Calculations on Sn5BiSe6 (P-1) with rev-vdW-DF2 yield a ΔHf of -0.4 eV/atom.

Calculations on a (0001)-oriented surface of Ir2Ca3 (R-3) with DFT (r2SCAN) yield a surface energy of 0.6 J m⁻².